DFT results

Compound	Space group	System	Method	Remark	Result
gaseous ZrCl2(NEt2)	-	name: dichloro(diethylamido)zirconium	ωB97M-V//ωB97X-D3(BJ)	-	Zr 4d share of the extra electron's orbital in the relaxed anion 62 %; Zr 5s share of the extra electron's orbital in the relaxed anion 34 %; root-mean-square radius of the extra electron's orbital in the relaxed anion 2.0 Å
single Hf atom on freestanding pristine monolayer WS₂ in the 1H phase	-	at its landing site	r2SCAN+rVV10	-	Bader charge of Hf 1.08 e; Hirshfeld moment of Hf 2.04 μB; net spin moment 4 μB; shortest Hf-S distance 2.43 Å; shortest Hf-W distance 3.21 Å
hexagonal Hf₅Si₃	P6₃/mcm, #193	structure optimized with r2SCAN	r2SCAN + Boltzmann transport with a constant mean free path	not checked against measurements	transverse orbital magnetoresistance Δρ/ρ (averaged over three axes, with field times mean free path at 100 T nm) 2.3 %; transverse orbital magnetoresistance Δρ/ρ (averaged over three axes, with field times mean free path at 1000 T nm) 42 %; longitudinal orbital magnetoresistance Δρ/ρ (averaged over three axes, with field times mean free path at 100 T nm) 1.0 %; longitudinal orbital magnetoresistance Δρ/ρ (averaged over three axes, with field times mean free path at 1000 T nm) 14 %
gas-phase ligand exchange Cu(Me-amd) + AlCl3 → CuCl + Al(Me-amd)Cl2	-	Me-amd: N,N'-dimethylacetamidinate	PBE0-D3(BJ)//ωB97X-D3(BJ)	not checked against measurements	transition-state enthalpy at 298 K (relative to the separated reactants, singlet path, step 2 of 2) -233.4 kJ/mol
H-covered GaN(000-1) surface	-	reaction H* + H* → H2(g) (recombinative desorption) at two neighbouring top atoms (N-H and N-H), 0.75 ML H coverage, 1.05 nm² surface cell	r2SCAN+rVV10	this method missed its lab check on barriers; a lower path may exist; a spin crossing wasn't calculated; an unconfirmed saddle; its electronic state is in doubt	reverse barrier (from the adsorbed products) 0.68 eV
amorphous In-Ga-Zn-O (In:Ga:Zn = 4:2:3)	-	O atom (of a hydroxyl; neighbours In at 2.14 Å (which has 6 O), In at 2.18 Å (6 O), In at 2.22 Å (6 O); H at 1.020 Å; 1.02 Å from the defect) at interstitial H (charge -1; as a hydroxyl; nearest metals Zn at 2.4 Å, Zn at 2.6 Å, Ga at 2.7 Å, In at 2.8 Å and In at 2.8 Å)	HSE06 ΔSCF on r2SCAN geometries	a learned potential made the glass; metals trap two of the electrons, and in HSE06 such forms are almost never as stable as charge +1; without the cell's charged background, about 0.2 eV higher per unit of positive charge	core-level O 1s binding-energy shift (relative to its element's mean in the defect-free film) 0.92 eV
AlAs	-	vanadium replacing aluminum	HSE06	-	distance from the V atom to its nearest neighbour, As (charge 0) 2.47 Å; displacement of the V atom from the lattice site (charge 0) 0.06 Å; distance from the V atom to its nearest neighbour, As (charge -1) 2.51 Å; displacement of the V atom from the lattice site (charge -1) 0.09 Å
Si-terminated MnP-type NiSi(001) with one adsorbed F atom per cell	-	cut with its top layer 0.59 Å above the next (Ni) layer, 103 Å² surface cell	PBEsol + Boltzmann transport	the same calculation in r2SCAN missed its lab check on pure metals; the bare face reconstructs in this cell	diffuseness 1 - p of electron scattering (share of drift momentum lost, 0 if specular) 0.437; added resistivity times thickness per surface of a thick film (averaged over current directions) 7.58 μΩ cm nm; added resistivity times thickness per surface of a thick film (current along [010]) 8.88 μΩ cm nm; added resistivity times thickness per surface of a thick film (current along [100]) 6.31 μΩ cm nm; diffuse-scattering cross-section per defect 1.6 Å²; rise in resistivity times thickness over the clean surface's, scaled to one defect per nm² 0.28 μΩ cm nm